amorphous Ga-Zn oxide (Ga:Zn = 1:2), Zn atom (bonded to 4 O at 1.93 to 2.04 Å), defect-free, quenched sample 2 by r²SCAN with semicore states (remark: such values missed their lab check; a learned potential made the glass) → ⁶⁷Zn NMR quadrupolar coupling parameter C_Q -11.3 MHz
bare Cu(111) slab, bis(ethylcyclopentadienyl)ruthenium adsorbed on a full inhibitor layer of ethanethiol (bound by EtSH → C2H5S* + ½ H2; 6.1 per nm²), less one molecule per cell,, in-plane cell area 1.48 nm² by r²SCAN+rVV10 → closest H···H contact between the adsorbed molecule and the inhibitor layer 2.22 Å, precursor Ru height relative to the top of the undisturbed layer (highest heavy atom) 2.0 Å, Q_Bader(adsorbate) 0.00 e
F on O's site in amorphous In-Ga-Zn oxide (In:Ga:Zn = 1:1:2), at an O site originally bonded to Ga at 1.84 Å, Ga at 1.88 Å, Zn at 1.97 Å, Fermi level at the conduction band minimum, against ½F2 and ½O2 by DD-PBE0 (remark: a learned potential made the glass; not checked against measurements; one site in one model) → defect formation energy, q = -1 0.66 eV
PtAl (space group P213) by PBEsol + non-self-consistent spin-orbit coupling on rescaled r²SCAN geometries (remark: not checked against measurements) → bulk Sharvin conductance per unit area in the [010] direction at 300 K 0.198 ×10¹⁵ S/m²
the reaction Al(CH3)I* → AlI* + CH3* on Mo(321) by harmonic transition-state theory on optB88-vdW//rev-vdW-DF2 (remark: the same calculation in rev-vdW-DF2 missed its lab check on barriers; no saddle, as the path falls straight to the products; a reactant or product has no intact minimum) → log10 of the reverse rate constant in s⁻¹ at 300 °C, per site at unit coverages 3.2
beta-trisilicon tetranitride, interstitial silver, N↑ − N↓ equivalent to 1 μB at q = 0 and 0 μB at q = -1 by hybrid DFT (HSE06) (remark: such energies were too low in their lab check) → vertical emission energy for recombination of a conduction band electron with the defect in charge state 0 0.28 eV, vertical excitation energy from the defect level to the CBM, initial charge state -1 2.14 eV, classical (Franck-Condon) emission energy for radiative hole capture at charge -1 3.62 eV, E_opt (vertical), hole photoionization to the valence band from charge 0 5.49 eV
electron-induced heterolytic cleavage SiF2BrI → SiFBrI⁺ + F⁻ in the gas phase by r²SCAN-D4//ωB97X-D3(BJ) (remark: not checked against measurements) → thermodynamic threshold energy at 0 K 10.91 eV
α-cristobalite SiO2(101) with 4.9 single silanols per nm², Cl atom (in Cl2HMoOS; bonded to Mo; one of 2 alike) of the adsorbed product of the step O-MoOCl3* + H2S → O-MoOCl2(SH)* + HCl (earlier: MoOCl4 binds at O-H and loses Cl as HCl), coverage 0.61 per nm² by r²SCAN ΔSCF on r²SCAN+rVV10 geometries (remark: its lab check passed, but had no case like this; the product may have lower forms) → Cl 2p3/2 core ionization energy (relative to the vacuum level of the surface with no adsorbate, calibrated using one experimental peak) 205.09 eV